DFT results

Si (Fd3̄m, No. 227), Lomer edge dislocation with an Ta interstitial, Burgers vector 1/2⟨110⟩, line along ⟨110⟩, glide plane (001), core structure: 5/7 ring, one defect per 15.4 Å of line by dielectric-dependent r2SCAN hybrid on r2SCAN geometries (remark: the same calculation in r2SCAN missed its lab check; the crystal between the cell's cores is strongly sheared) => binding energy to the dislocation (positive = attractive) for a mid-gap Fermi level, charge state -1 at the core and 0 in the bulk 1.42 eV